crystal & system & theory & Bader charge of one N atom 0.9 Å from the defect center [e] & Bader charge of one N atom 1.3 Å from the defect center [e] & Bader charge of one N atom 1.4 Å from the defect center [e] & Bader charge of one Si atom 2.3 Å from the defect center [e] & Bader charge of one N atom 2.4 Å from the defect center [e] & Bader charge of one Si atom 2.6 Å from the defect center [e] \\
\hline
β-Si₃N₄ & N antisite on the Si site (N_Si), net charge -3 e & r2SCAN meta-GGA & -0.58 & -1.58 & -1.64 & 3.09 & -2.21 & 3.06 \\